First-principles data

| Formula | Space group | System | Functional | Result | lab value |
|---|---|---|---|---|---|
| Ruddlesden-Popper SrLa2Al2O7 | - | - | PBEsol | calculated density 6.18 g/cm^3; E_hull (compound itself excluded from the hull) 9 meV atom⁻¹ | - |
| Ge4Te3S | P2/c | - | r2SCAN+rVV10 | calculated density 5.70 g/cm^3; E_hull (compound itself excluded from the hull) 79 meV atom⁻¹; E_coh 3.40 eV/atom | - |
| LaAuTe2 | P3m1 | no spin | r²SCAN | calculated density 7.40 g/cm^3; E_coh 4.09 eV/atom | - |
| LuMn2Ga2C | P4/mmm, tetragonal | - | r²SCAN | calculated density 8.24 g/cm^3; E_hull (compound itself excluded from the hull) 37 meV atom⁻¹; E_coh 4.37 eV/atom; DOS at the Fermi level 0.33 per eV per atom | - |
| γ-dicalcium silicate | - | - | r2SCAN+rVV10 | calculated density 3.01 g/cm^3; E_hull (compound itself excluded from the hull) -21 meV atom⁻¹; E_coh 6.32 eV/atom | density = 2.97 g/cm³ (γ (shannonite)) |
| AgGaAl4S8 | P-42m, tetragonal | - | r²SCAN | calculated density 2.96 g/cm^3; E_hull (compound itself excluded from the hull) 16 meV atom⁻¹; E_coh 4.18 eV/atom | - |
| FeAlTiO5 | Cmc2_1, orthorhombic | - | r²SCAN | calculated density 4.07 g/cm^3; E_hull (compound itself excluded from the hull) 43 meV atom⁻¹; E_coh 6.16 eV/atom | - |
| LaPd5Sb | R-3, rhombohedral | - | r2SCAN+rVV10 | calculated density 10.25 g/cm^3; E_hull (compound itself excluded from the hull) 20 meV atom⁻¹; E_coh 4.86 eV/atom; DOS at the Fermi level 0.31 per eV per atom | - |
| chalcopyrite MgSiN2 | I-42d | - | r²SCAN | calculated density 3.16 g/cm^3; E_hull (compound itself excluded from the hull) 33 meV atom⁻¹; E_coh 5.33 eV/atom | MgSiN2 (Pna21): density = 3.12 g/cm³ (X-ray density, X-ray powder diffraction) |
| FePt3 | P-6m2 | - | r²SCAN | calculated density 18.10 g/cm^3; E_hull (compound itself excluded from the hull) 131 meV atom⁻¹; E_coh 5.59 eV/atom; DOS at the Fermi level 0.73 per eV per atom | FePt3 (isoferroplatinum, Pm-3m): density = 18.41 g/cm³ (calculated from X-ray cell) |
| MnIrO4 | I41md | - | r²SCAN | calculated density 8.66 g/cm^3; E_hull (compound itself excluded from the hull) 18 meV atom⁻¹; E_coh 5.08 eV/atom | - |
| Zr2Ni2Be15 | R-3m, rhombohedral | - | r²SCAN | calculated density 3.94 g/cm^3; E_hull (compound itself excluded from the hull) 14 meV atom⁻¹; E_coh 4.40 eV/atom; DOS at the Fermi level 0.30 per eV per atom | - |
| NaCaCl3 | R-3 | - | r2SCAN+rVV10 | calculated density 2.18 g/cm^3; E_hull (compound itself excluded from the hull) 12 meV atom⁻¹; E_coh 3.99 eV/atom | - |
| NiRhAs | P4/nmm, tetragonal | - | r²SCAN | calculated density 9.27 g/cm^3; E_hull (compound itself excluded from the hull) 160 meV atom⁻¹; E_coh 4.57 eV/atom; DOS at the Fermi level 0.22 per eV per atom | density = 10.09 g/cm³ (zaccariniite, Cu2Sb type, synthetic, directly measured) |
| ilmenite-type ZnTiO3 | R-3 | - | r²SCAN | calculated density 5.20 g/cm^3; E_hull (compound itself excluded from the hull) 9 meV atom⁻¹; E_coh 5.59 eV/atom | density = 5.16 g/cm³ |
| Sc5Si2Te2 | Cmce | no spin | r²SCAN | calculated density 4.63 g/cm^3; E_coh 4.84 eV/atom; DOS at the Fermi level 0.977 per eV per atom | - |